Computed values

hfac loss from SiOC(CF3)(CHC(CF3)(O))* to give Si* and hfac* on Ir(100), hfac: hexafluoroacetylacetonate
functional: optB88-vdW//rev-vdW-DF2
remark: the same calculation in rev-vdW-DF2 missed its lab check
activation barrier from the adsorbed reactant: 0.40 eV

an O vacancy with added 2 F near the interface of amorphous Al2O3 on amorphous InGaZnO4, 2.5 Å into the amorphous InGaZnO4 from interface 2
functional: r²SCAN
remark: one site in one model; a nearby site is lower; a lower state of another sort isn't counted; a lower structure may be missing; not checked against measurements
binding energy (positive if bound) relative to 2 separate atoms of interstitial F 6.3 Å into the amorphous InGaZnO4 (Fermi level at the VBM of amorphous InGaZnO4): 2.23 eV

monoclinic HfO2 in P21/c, Mg on Hf's site next to Sc on Hf's site, charge 0, spin 1/2, about C1 symmetry, nucleus: O with 2 Hf at 2.01 to 2.09 Å and 1 Sc at 2.10 Å, 2.56 Å from the atom with the most spin
functional: HSE
principal ¹⁷O hyperfine value (smallest in size): -2.20 MHz
principal ¹⁷O hyperfine value (middle in size): -2.35 MHz
principal ¹⁷O hyperfine value (largest in size): -28.3 MHz
core-polarization part of the isotropic ¹⁷O hyperfine coupling: 7.15 MHz

titanium disilicide in #63, Pd_i migration, a < c < b
functional: r²SCAN
magnetic moment of Pd (at the transition state): 0 μB
relaxation volume (at the transition state): 26.1 Å³
shortest Pd-Si distance (at the transition state): 2.29 Å
shortest Pd-Ti distance (at the transition state): 2.67 Å

adsorbed Al(CH3)2F on Al-terminated NiAl(100)
functional: r2SCAN+rVV10//rev-vdW-DF2
remark: the same calculation in rev-vdW-DF2 missed its lab check; some starts fell apart, so it may be short-lived
adsorption energy (negative if bound): -2.01 eV
formation energy (against Al(s), CH4(g), HF(g) and H2(g)): -2.00 eV

B3-type AlN with cation-site occupancies of 12.5% Ca and 12.5% Sn, zero external stress, random alloy modelled by one Al36Ca6Sn6N48 SQS
functional: r2SCAN+rVV10
effective coordination number of N: 3.6
mean bond length of N: 1.931 Å

amorphous gallium-zinc oxide (2:1 Ga:Zn), O atom (bonded to 2 Ga and 1 Zn; 2.79 Å from the defect) at an O vacancy holding one H (charge -1; as H on metal; the missing O was bonded to 2 Ga and 2 Zn; nearest metals Ga at 1.6 Å, Ga at 2.1 Å, Zn at 2.4 Å, Zn at 3.3 Å and Zn at 3.4 Å)
functional: HSE06 on r2SCAN geometries
remark: such values missed their lab check; a learned potential made the glass; metals trap two of the electrons; includes a lasting rearrangement of the glass
quadrupole coupling C_Q of ¹⁷O: 5.11 MHz

(101)-oriented alpha-cristobalite SiO2 with 4.9 Q3 Si-OH surface sites per nm², band of the bend of OH bonded to Si (the higher in wavenumber of 2 such; one mode per cell) at the reacting site after the step O-H* + SiMe3(OMe) → O-SiMe2(OMe)* + CH4, 1.6 nm² supercell
functional: rev-vdW-DF2
remark: such values missed their lab check in r2SCAN+rVV10; the product may have lower forms
harmonic wavenumber: 1067 cm-1

gas-phase dissociative ionization e⁻ + MoO2H(iPr-amd) → MoO2H + iPr-amd⁺ (rearranged) + 2 e⁻, iPr-amd: N,N'-diisopropylacetamidinato
functional: r2SCAN-D4//ωB97X-D3(BJ)
remark: not checked against measurements
thermochemical threshold energy at 0 K: 10.19 eV

gaseous Si(vinyl), name: vinylsilicon
functional: binary-encounter-Bethe (BEB) theory on G0W0 levels//ωB97X-D3(BJ)
remark: this method missed its lab check
peak total electron-impact ionization cross section: 9.57 Å²

elemental silicon, Se_Si–B_Si complex, ground-state configuration in each charge state
functional: HSE
lowest principal value of the elastic dipole (positive if it expands the crystal) (charge 0): -8.1 eV
middle principal value of the elastic dipole (positive if it expands the crystal) (charge 0): -8.1 eV
highest principal value of the elastic dipole (positive if it expands the crystal) (charge 0): -5.7 eV

reaction Al(iPr-amd)(CH3)* → Al(iPr-amd)* + CH3* on Al/Cu-terminated η2-CuAl(001) (axes b < c < a), iPr-amd: N,N'-diisopropylacetamidinate
functional: rev-vdW-DF2
remark: this method puts whole depositions too far uphill
reaction energy (each species adsorbed separately): 0.64 eV

Mo(110) with half a monolayer of O adsorbed at three-fold hollows in a (2×1) pattern, Cl atom (bonded to 3 Mo of the surface) of reacted WCl5 (split into Cl4W (on Mo and O) and Cl (on Mo)), θ = 0.89 nm⁻²
functional: r2SCAN ΔSCF on r2SCAN+rVV10 geometries
remark: not checked against measurements; other products may be lower
core-level Cl 2p3/2 binding-energy shift (relative to Cl bonded to H in gaseous HCl, after adding the adsorbate-free surface's work function): -3.43 eV
initial-state part of the Cl 2p3/2 shift (relative to Cl bonded to H in gaseous HCl, after adding the adsorbate-free surface's work function): 0.89 eV
final-state (screening) part of the Cl 2p3/2 shift (relative to Cl bonded to H in gaseous HCl, after adding the adsorbate-free surface's work function): -4.32 eV

non-crystalline Sc2O3, reaction Sc-O + HF → Sc-F + H-O of one molecule with one Sc-O bond, at one representative 2.04 Å Sc–O bond, attacked Sc coordinated by 5 O, leaving O by 4 Sc at 88°, 89° and 134° to that bond
functional: PBE0-D3(BJ) on r2SCAN+rVV10 geometries
remark: a learned potential made the glass; the molecule falls apart with no barrier; the attacked bond doesn't fully break
calculated gap of the cell at Γ (in the product): 6.26 eV

cubic yttrium sesquioxide, Si_Y–N_O complex, charge +2, on the Y site with 6 O at 2.25 to 2.33 Å, atom: Y with 5 O at 2.17 to 2.27 Å and 1 N at 2.41 Å, 2.4 Å from the defect
functional: r2SCAN ΔSCF
remark: such values missed their lab check, which had only other elements
core-level Y 3d binding-energy shift (relative to the same site in the perfect crystal): 0.44 eV
core-level Y 3d binding-energy shift (relative to the mean over Y's sites in the perfect crystal): 0.42 eV
initial-state part of the Y 3d shift (relative to the same site in the perfect crystal): 0.47 eV
final-state (screening) part of the Y 3d shift (relative to the same site in the perfect crystal): -0.03 eV

beta-gallium sesquioxide in #12, Va_Ga–Sn_Ga complex, charge 0, spin 1, on the Ga site with 4 O at a mean 1.84 Å and the Ga site with 4 O at a mean 1.84 Å, about C2h symmetry, nucleus: Ga with 4 O at 1.83 to 1.88 Å, 3.27 Å from the atom with the most spin, mean of 4 alike
functional: HSE
remark: the isotropic part lacks core polarization
isotropic ⁶⁹Ga hyperfine coupling a: -1.45 MHz
axial ⁶⁹Ga hyperfine coupling b (A∥ = a + 2b): 0.20 MHz

the reaction Al(CH3)2Cl* → Al(CH3)2* + Cl* on Al/Ir-terminated IrAl(110) precovered with 15.6 Ir per nm², 1.02 nm² cell
functional: RPBE//rev-vdW-DF2
remark: the barrier may be far too high, as the path may not begin at the reactant's lowest pose
energy of the transition state relative to the gas-phase reactant: -0.86 eV

c-boron nitride, H_i–C_B complex, charge +1, spin 1/2, about C3v symmetry, nucleus: B with 4 N at 1.54 to 1.62 Å, 2.58 Å from the atom with the most spin, mean of 6 alike
functional: PBEsol on HSE06 geometries
isotropic ¹¹B hyperfine coupling a: 3.40 MHz
axial ¹¹B hyperfine coupling b (A∥ = a + 2b): 1.13 MHz
quadrupole coupling eQVzz/h of ¹¹B: 0.75 MHz
net spin on the atom (in its Voronoi cell): 0.006 electrons

outdiffusion of oxygen at the RuAl(100) surface with Al termination, least tightly bound of 4 adsorbed O per cell (5.6 per nm²), returning to its most stable surface site from its most stable site up to 2.15 Å below, with the others kept on the surface
functional: r2SCAN+rVV10 on rescaled rev-vdW-DF2 geometries
remark: not checked against measurements; metastable, as a structure with another adatom moved lies lower; the saddle leads to a state with another adatom moved; not the effective barrier, as the route passes a lower minimum that would trap the atom
energy of the saddle point relative to the starting site (without zero-point energy): 0.27 eV

Ni(CH2CHCH2)2(ads) on (Ni,Si)-terminated NiSi(111) with CH2CHCH2(ads) already present at 1.7 nm⁻², 1.16 nm² surface supercell
functional: optB88-vdW//rev-vdW-DF2
remark: the same calculation in rev-vdW-DF2 missed its lab check on clean surfaces; the layer rearranges into a higher form than its reference, and a lower one may exist
adsorption energy (negative if bound): -2.16 eV

H-covered AlN(0001) surface, reaction B(C2H5)3(g) + H* → B(C2H5)2* + C2H6(g) (exchange with a surface group; the molecule's C atom bonds to the surface group's H atom, and the rest of the molecule stays on the surface) at a surface Al atom, 3/4-monolayer H on the top-layer atoms, 1.00 nm² in-plane cell
functional: HSE06-D3(BJ)//r2SCAN+rVV10
remark: its k-points omit Γ, so the gap may be too wide
calculated gap of the thin slab with its surface states (before the step): 4.84 eV
highest occupied level of the slab (before the step, relative to vacuum): -8.65 eV
lowest unoccupied level of the slab (before the step, relative to vacuum): -3.81 eV
calculated gap of the thin slab with its surface states (at the transition state): 3.48 eV
calculated gap of the thin slab with its surface states (after the step, with any gaseous product gone): 3.76 eV
highest occupied level of the slab (after the step, with any gaseous product gone, relative to vacuum): -6.60 eV

ScF3(100) at its fivefold site, reaction Sc(CF3COO)* + 2 F* → Sc vacancy + ScF2(CF3COO)(g) at a top Sc atom (originally bonded to 5 F), 1.62 nm² cell
functional: r2SCAN+rVV10
remark: not checked against measurements; includes a rearrangement of the surface; the vacancy's form may be peculiar to r2SCAN+rVV10
desorption energy of the etch product: 5.80 eV

the reaction C2H4* → CH2CH* + H* on Hf/N-terminated HfN(100)
functional: rev-vdW-DF2
remark: this method missed its lab check
activation barrier from the adsorbed reactant: 0.94 eV
energy of the transition state relative to the gas-phase reactant: -0.04 eV

bare TiO2 anatase (101) surface, Cl atom (bonded to Zr) of intact adsorbed ZrCl4, θ = 0.86 nm⁻²
functional: PBEsol ΔSCF on r2SCAN+rVV10 geometries
remark: not checked against measurements
core-level Cl 2p3/2 binding-energy shift (relative to Cl bonded to Zr in gaseous ZrCl4): -2.52 eV